zinc blende SiC, (B_Si + O_C) complex, energetically preferred configuration in each charge state by DD-r²SCAN (remark: not checked against measurements) => lowest principal value of the defect elastic dipole, q = +1, Fermi energy at the valence-band maximum (expansion positive) -16.4 eV, intermediate principal value of the elastic dipole tensor (positive = expansive) for charge state +1, Fermi level at the VBM -16.4 eV, maximum eigenvalue of the elastic dipole tensor P_ij for q = +1 and E_F = E_VBM (positive = expansive) 3.4 eV
low quartz (SiO₂), Al_Si center, energetically preferred configuration in each charge state by HSE (remark: the supercell may bias an open shell's anisotropy; not checked against measurements) => lowest principal value of the defect elastic dipole, q = +1, Fermi energy at the valence-band maximum (expansion positive) -1.2 eV, intermediate principal value of the elastic dipole tensor (positive = expansive) for charge state +1, Fermi level at the VBM 1.7 eV, maximum eigenvalue of the elastic dipole tensor P_ij for q = +1 and E_F = E_VBM (positive = expansive) 5.6 eV
alpha-Al₂O₃ (space group R3̄c, no. 167), Ta_Al center, energetically preferred configuration in each charge state by r²SCAN (remark: the supercell may bias an open shell's anisotropy; not checked against measurements) => lowest principal value of the defect elastic dipole, q = +1, Fermi energy at the valence-band maximum (expansion positive) 11.6 eV, intermediate principal value of the elastic dipole tensor (positive = expansive) for charge state +1, Fermi level at the VBM 14.8 eV, maximum eigenvalue of the elastic dipole tensor P_ij for q = +1 and E_F = E_VBM (positive = expansive) 19.5 eV
monoclinic ZrO₂, (F_O + Si_Zr) complex, energetically preferred configuration in each charge state by DD-r²SCAN (remark: not checked against measurements) => lowest principal value of the defect elastic dipole, q = +1, Fermi energy at the valence-band maximum (expansion positive) -12.0 eV, intermediate principal value of the elastic dipole tensor (positive = expansive) for charge state +1, Fermi level at the VBM -10.4 eV, maximum eigenvalue of the elastic dipole tensor P_ij for q = +1 and E_F = E_VBM (positive = expansive) 5.1 eV
monoclinic HfO₂, (Hᵢ + Nᵢ) complex, energetically preferred configuration in each charge state by DD-r²SCAN (remark: the pair may not be bound; the supercell may bias an open shell's anisotropy; not checked against measurements) => lowest principal value of the defect elastic dipole, q = +3, Fermi energy at the valence-band maximum (expansion positive) 2.7 eV, intermediate principal value of the elastic dipole tensor (positive = expansive) for charge state +3, Fermi level at the VBM 11.4 eV, maximum eigenvalue of the elastic dipole tensor P_ij for q = +3 and E_F = E_VBM (positive = expansive) 16.9 eV
beta-Si₃N₄, Mg_Si center, energetically preferred configuration in each charge state by HSE (remark: the supercell may bias an open shell's anisotropy; not checked against measurements) => P_min (q = 0), lowest principal value of the elastic dipole tensor P_ij (P > 0 for expansion) 10.7 eV, median of the three elastic dipole tensor eigenvalues for the defect with charge 0 (positive when the crystal tends to expand) 16.2 eV, largest principal value of the elastic dipole tensor in charge state 0 (positive for lattice expansion) 22.9 eV
wurtzite ZnO (space group P63mc), Na on Zn's site next to interstitial H, in its lowest form at each charge by r²SCAN (remark: not checked against measurements) => P_min (q = 0), lowest principal value of the elastic dipole tensor P_ij (P > 0 for expansion) 8.1 eV, median of the three elastic dipole tensor eigenvalues for the defect with charge 0 (positive when the crystal tends to expand) 8.4 eV, largest principal value of the elastic dipole tensor in charge state 0 (positive for lattice expansion) 8.9 eV
wurtzite AlN, (Ca_Al + V_Al) complex, in the most stable geometry along its diffusion pathway by HSE (remark: the pair may not be bound; not checked against measurements) => lowest principal value of the defect elastic dipole, q = -4, Fermi energy at the valence-band maximum (expansion positive) -6.3 eV, intermediate principal value of the elastic dipole tensor (positive = expansive) for charge state -4, Fermi level at the VBM 44.6 eV, maximum eigenvalue of the elastic dipole tensor P_ij for q = -4 and E_F = E_VBM (positive = expansive) 45.2 eV
diamond cubic Si, (Oᵢ + Oᵢ) complex, energetically preferred configuration in each charge state by DD-r²SCAN => P_min (q = 0), lowest principal value of the elastic dipole tensor P_ij (P > 0 for expansion) 4.6 eV, median of the three elastic dipole tensor eigenvalues for the defect with charge 0 (positive when the crystal tends to expand) 12.1 eV, largest principal value of the elastic dipole tensor in charge state 0 (positive for lattice expansion) 19.9 eV
ZnGaInO₄ (space group P2/m, no. 10), (V_Zn + Hᵢ) complex, cation-ordered structure, lowest-energy configuration for each charge state by DD-r²SCAN (remark: not checked against measurements) => lowest principal value of the defect elastic dipole, q = -1, Fermi energy at the valence-band maximum (expansion positive) -8.5 eV, intermediate principal value of the elastic dipole tensor (positive = expansive) for charge state -1, Fermi level at the VBM 0.2 eV, maximum eigenvalue of the elastic dipole tensor P_ij for q = -1 and E_F = E_VBM (positive = expansive) 1.3 eV
C (space group Fd3̄m, no. 227), Ti_C center, energetically preferred configuration in each charge state by DD-r²SCAN => P_min (q = 0), lowest principal value of the elastic dipole tensor P_ij (P > 0 for expansion) 12.0 eV, median of the three elastic dipole tensor eigenvalues for the defect with charge 0 (positive when the crystal tends to expand) 43.5 eV, largest principal value of the elastic dipole tensor in charge state 0 (positive for lattice expansion) 43.5 eV
wurtzite GaN, Fe_Ga center, energetically preferred configuration in each charge state by DD-r²SCAN (remark: not checked against measurements) => P_min (q = 0), lowest principal value of the elastic dipole tensor P_ij (P > 0 for expansion) 1.1 eV, median of the three elastic dipole tensor eigenvalues for the defect with charge 0 (positive when the crystal tends to expand) 1.6 eV, largest principal value of the elastic dipole tensor in charge state 0 (positive for lattice expansion) 1.6 eV
β-Ga2O3 (space group C2/m), Au on Ga's site, in its lowest form at each charge by HSE (remark: not checked against measurements) => lowest principal value of the defect elastic dipole, q = +2, Fermi energy at the valence-band maximum (expansion positive) 2.3 eV, intermediate principal value of the elastic dipole tensor (positive = expansive) for charge state +2, Fermi level at the VBM 6.1 eV, maximum eigenvalue of the elastic dipole tensor P_ij for q = +2 and E_F = E_VBM (positive = expansive) 6.8 eV
cubic In₂O₃, W_In center, energetically preferred configuration in each charge state by r²SCAN (remark: not checked against measurements) => lowest principal value of the defect elastic dipole, q = +3, Fermi energy at the valence-band maximum (expansion positive) 0.8 eV, intermediate principal value of the elastic dipole tensor (positive = expansive) for charge state +3, Fermi level at the VBM 1.4 eV, maximum eigenvalue of the elastic dipole tensor P_ij for q = +3 and E_F = E_VBM (positive = expansive) 1.9 eV
ZrHfO₄ (space group Pc, no. 7), (V_O + V_O) complex, chemically ordered alloy, most stable configuration at every charge state by r²SCAN (remark: the supercell may bias an open shell's anisotropy; not checked against measurements) => lowest principal value of the defect elastic dipole, q = +1, Fermi energy at the valence-band maximum (expansion positive) -7.8 eV, intermediate principal value of the elastic dipole tensor (positive = expansive) for charge state +1, Fermi level at the VBM -5.1 eV, maximum eigenvalue of the elastic dipole tensor P_ij for q = +1 and E_F = E_VBM (positive = expansive) 0.2 eV
rhombohedral AlLaO₃, (Hᵢ + Hᵢ) complex, energetically preferred configuration in each charge state by r²SCAN (remark: rough, as the host's stress is far from linear; not checked against measurements) => P_min (q = 0), lowest principal value of the elastic dipole tensor P_ij (P > 0 for expansion) 2.9 eV, median of the three elastic dipole tensor eigenvalues for the defect with charge 0 (positive when the crystal tends to expand) 11.7 eV, largest principal value of the elastic dipole tensor in charge state 0 (positive for lattice expansion) 15.6 eV
c-BN, (O_N + V_N) complex, energetically preferred configuration in each charge state by HSE (remark: not checked against measurements) => P_min (q = 0), lowest principal value of the elastic dipole tensor P_ij (P > 0 for expansion) -22.6 eV, median of the three elastic dipole tensor eigenvalues for the defect with charge 0 (positive when the crystal tends to expand) -7.9 eV, largest principal value of the elastic dipole tensor in charge state 0 (positive for lattice expansion) 23.3 eV
alpha-BeO, (V_Be + V_O) complex, energetically preferred configuration in each charge state by r²SCAN (remark: not checked against measurements) => P_min (q = 0), lowest principal value of the elastic dipole tensor P_ij (P > 0 for expansion) 4.2 eV, median of the three elastic dipole tensor eigenvalues for the defect with charge 0 (positive when the crystal tends to expand) 7.6 eV, largest principal value of the elastic dipole tensor in charge state 0 (positive for lattice expansion) 8.8 eV